Crystal  Space group  Functional  V/N [A^3/atom]
Si2GeN4  #11  PET-OMat-S (machine-learned potential)  11.3